1. Li$_{2}$Zr$_{2}$Rh$_{2}$TlSb [P$\bar{4}$m2]: r2SCAN shear modulus 63 GPa, Young's modulus 162 GPa
2. Ba$_{3}$Al$_{7}$Si$_{16}$ [P$\bar{4}$3n]: r2SCAN density 2.94 g/cm³, energy above competing phases 75 meV/atom, cohesive energy 4.21 eV/atom, states at Fermi level 0.28 per eV per atom
3. Ca$_{2}$Fe$_{2}$N$_{3}$ [C2/m]: r2SCAN, Reuss's bound at 300 K Reuss bulk modulus at 300 K by r2SCAN 108.5 GPa
4. SrCu$_{10}$O$_{6}$ [C2]: r2SCAN+U share of the heat-carrying phonons' scattering that is by four-phonon collisions at 300 K by the Boltzmann equation in r2SCAN+U 17.0 %
5. ZnHf$_{4}$Se$_{8}$ [F$\bar{4}$3m]: r2SCAN theoretical band gap 0.00 eV
6. BaCaFeN2 [C2/m]: r2SCAN net magnetic moment 0.00 μB per atom
7. HBO2 [P21]: r2SCAN shear modulus 86 GPa, Young's modulus 190 GPa
8. LiZr$_{2}$Ir$_{2}$CuSn$_{2}$ [R3m]: r2SCAN+rVV10 shear modulus 50 GPa, Young's modulus 136 GPa
9. LaMgZnNbN$_{4}$ [I$\bar{4}$]: r2SCAN with independent particles and HSE06's gap, at 589 nm birefringence at 589 nm, if that lies below the direct gap 0.073, refractive index at 589 nm, if that lies below the direct gap 2.71
10. Ni₂W(CN)₈ [I4/mcm]: r2SCAN shear modulus 18 GPa, Young's modulus 47 GPa
11. Rb$_{4}$PbTiO$_{6}$ [C2/m]: r2SCAN+U net magnetic moment 0.00 μB per atom
12. Bi$_{2}$O$_{2}$ICl [P4mm]: r2SCAN+rVV10 volume 21.6 Å³ per atom
13. La$_{3}$BiThO$_{4}$Te [P4mm], temperature: 300: r2SCAN lattice thermal conductivity along c at 300 K by the Boltzmann equation in r2SCAN 2.44 W/(m K)
14. ThRu$_{4}$Sb$_{12}$ [Im$\bar{3}$]: r2SCAN theoretical band gap 0.43 eV
15. CuGa2O4 [Imma], temperature: 300: Boltzmann equation in PET-OMat, on a structure that the potential relaxed and DFT didn't mean lattice thermal conductivity at 300 K by the Boltzmann equation in a learned potential 16.01 W/(m K), mean lattice thermal conductivity with one isotope of each element at 300 K by the Boltzmann equation in a learned potential 16.18 W/(m K), mean width of the phonons, as a share of their frequency, at 300 K by the Boltzmann equation in a learned potential 1.50 %, share of the lattice thermal conductivity that is tunnelling between modes at 300 K by the Boltzmann equation in a learned potential 3.00 %, share of the heat-carrying phonons' scattering that is by four-phonon collisions at 300 K by the Boltzmann equation in a learned potential 4.0 %, free path beyond which half of the heat is carried at 300 K by the Boltzmann equation in a learned potential 81.5 nm
16. AgIn$_{3}$ [Pm$\bar{3}$m], (111)-oriented surface: PBEsol work function 4.01 eV
17. NbGeSb [P4/nmm], (001)-oriented surface: r2SCAN+rVV10 work function 5.00 eV
18. HgZnGe2P4 [I-4], temperature: 300: Boltzmann equation in PET-MAD, on a structure that the potential relaxed and DFT didn't mean lattice thermal conductivity at 300 K by the Boltzmann equation in a learned potential 9.70 W/(m K), lattice thermal conductivity in its best direction at 300 K by the Boltzmann equation in a learned potential 10.10 W/(m K), lattice thermal conductivity in its worst direction at 300 K by the Boltzmann equation in a learned potential 8.91 W/(m K), ratio of the best direction's lattice thermal conductivity to the worst's at 300 K by the Boltzmann equation in a learned potential 1.13, mean lattice thermal conductivity with one isotope of each element at 300 K by the Boltzmann equation in a learned potential 10.08 W/(m K), mean width of the phonons, as a share of their frequency, at 300 K by the Boltzmann equation in a learned potential 0.77 %
19. cubic BaTiO3 [Pm-3m]: r2SCAN+rVV10 bulk modulus 186 GPa [experimental value: bulk modulus = 200 GPa (cubic perovskite)]
20. GaGePN₄(112̄0) [R3]: r2SCAN surface energy 1.78 J/m²
21. SrHf$_{3}$S$_{6}$ [C2/m]: r2SCAN+rVV10, for the best-conducting or the mean polarisation energy of the lowest plasmon for the best-conducting or the mean polarisation 1.68 eV
22. MgCdI$_{4}$ [R$\bar{3}$m]: r2SCAN+rVV10 lattice thermal conductivity along a at 300 K by the Boltzmann equation in r2SCAN 1.97 W/(m K), lattice thermal conductivity along b at 300 K by the Boltzmann equation in r2SCAN 1.97 W/(m K), lattice thermal conductivity along c at 300 K by the Boltzmann equation in r2SCAN 0.34 W/(m K), free path beyond which half of the heat is carried at 300 K by the Boltzmann equation in r2SCAN 11.8 nm, mean lattice thermal conductivity with one isotope of each element at 300 K by the Boltzmann equation in r2SCAN 1.43 W/(m K), share of the heat-carrying phonons' scattering that is by four-phonon collisions at 300 K by the Boltzmann equation in r2SCAN 9.6 %
23. ZrGe2O6 [P-31m]: r2SCAN electronic permittivity by r2SCAN 4.28
24. SbSe [P-3m1]: vdW-DF-cx density 6.13 g/cm³, energy above competing phases 3 meV/atom, states at Fermi level 0.04 per eV per atom